Ta2NbVN4 (space group Pmm2), neutral niobium vacancy (Vac_{Nb}), supercell of 32 atoms; LDA; density of states N(E) averaged over approximately EF ± 0.4 eV 0.313 states/eV per atom; total spin moment per cell 0.009 μ_B; maximum atom-resolved spin moment 0.006 μ_B
ordered PtS0.25SeTe0.75 (space group Pm), neutral platinum vacancy (V_{Pt}) (site 4 of 4), supercell of 24 atoms; MVS; density of states N(E) averaged over approximately EF ± 0.4 eV 0.287 states/eV per atom
Zr4CuGa (space group I422), neutral copper-on-zirconium antisite defect (Cu_{Zr}), supercell of 24 atoms; HSE12s; density of states N(E) averaged over approximately EF ± 0.4 eV 0.768 states/eV per atom
WAl12 (space group Im-3); LAK; density of states N(E) averaged over approximately EF ± 0.4 eV 0.317 states/eV per atom
2H-NbSe2, phosphorus incorporated on the selenium sublattice (P_{Se}), site fraction 1/36; rVV10 (remark: doubtful: the cells may differ in a second way, such as a distortion that only some of them made, so their differences needn't come from the stated change); density of states N(E) averaged over approximately EF ± 0.4 eV 0.656 states/eV per atom
BaMgZn2Al2 (space group P-3m1), Ga substituting for Zn, 1 in 8; BEEF-vdW; density of states N(E) averaged over approximately EF ± 0.4 eV 0.474 states/eV per atom
VTaCSi (space group P-3m1), neutral tantalum vacancy (Vac_{Ta}), supercell of 32 atoms; HSE06; density of states N(E) averaged over approximately EF ± 0.4 eV 0.297 states/eV per atom
La4SnAsS2 (space group P2/m); r2SCAN; density of states N(E) averaged over approximately EF ± 0.4 eV 0.329 states/eV per atom